[r2SCAN+U] Ti15VO24 (space group P1), (011)-oriented surface: NH3 adsorption energy at a metal or metalloid cation site = -1.19 eV
[r²SCAN] SrCoRuO5 (space group C2/c), (100)-oriented surface, on: cation (remark: with the NH3 split): NH3 adsorption energy at a metal or metalloid cation site = -1.31 eV, E_ads(H2O) − E_ads(NH3) on a metal or metalloid ion = 0.44 eV
[r2SCAN+U] Sr2MoO4 (space group Cmce), (001)-oriented surface, on: cation (remark: with the NH3 split): NH3 adsorption energy at a metal or metalloid cation site = -0.77 eV
[r²SCAN] Ruddlesden-Popper Sr3Fe2O6, (001)-oriented surface: NH3 adsorption energy at a metal or metalloid cation site = -0.58 eV
[r2SCAN+U] pyrochlore Lu2V2O7, (211)-oriented surface, on: cation: NH3 adsorption energy at a metal or metalloid cation site = -1.28 eV
[r²SCAN] calcium zirconium borate (space group R-3), (10-14)-oriented surface, on: cation: NH3 adsorption energy at a metal or metalloid cation site = -1.41 eV
[r²SCAN] mercury(II) tellurite (space group P-1), (-111)-oriented surface, on: cation: NH3 adsorption energy at a metal or metalloid cation site = -0.46 eV
[r2SCAN+U] LaFeTeO6 (space group P-31c), (10-12)-oriented surface: NH3 adsorption energy at a metal or metalloid cation site = -1.24 eV
[r²SCAN] ZrO2 (space group P42/nmc), (001) surface: NH3 adsorption energy at a metal or metalloid cation site = -1.01 eV
[r2SCAN+U] hexagonal FeInO3 (space group P63/mmc), (10-10)-oriented surface: NH3 adsorption energy at a metal or metalloid cation site = -1.21 eV
[r²SCAN] Bi4Ta2O11 (space group P-1), (101)-oriented surface: NH3 adsorption energy at a metal or metalloid cation site = -0.76 eV
[r²SCAN] Ba2Bi2O5 (space group P21/c), (100)-oriented surface: NH3 adsorption energy at a metal or metalloid cation site = -0.48 eV